First-principles data

La5Au (Cm, No. 8) was studied in r2SCAN meta-GGA, where its EFG V_zz (Au) equals 15.0 ×10²¹ V/m², its asymmetry parameter of the electric field gradient at Au equals 0.79, its Au quadrupolar coupling constant C_Q (absolute value) equals 198 MHz and its highest-frequency Au NQR line equals 109 MHz.

Ta2NiIr (P4/mmm, No. 123) was studied in r2SCAN meta-GGA, where its EFG V_zz (Ir) equals -10.7 ×10²¹ V/m², its asymmetry parameter of the electric field gradient at Ir equals 0.00, its Ir quadrupolar coupling constant C_Q (absolute value) equals 212 MHz and its highest-frequency Ir NQR line equals 106 MHz.